When breaking of the Si-H bond of SiH3-H by OH⁻ ions accompanied by N(CH3)4⁺ in aqueous solution (3 further explicit waters, etchant at 1 mol/L, its parts already together, associative path) is calculated with PBE0-D3(BJ)/SMD//B3LYP-D4 (remark: this method missed its lab check; in ωB97M-V/SMD it lies below a neighboring minimum, so is no barrier from that side), the free energy of the H-transfer transition state TS3 relative to the isolated reactants at 25 °C is 26.5 kJ/mol.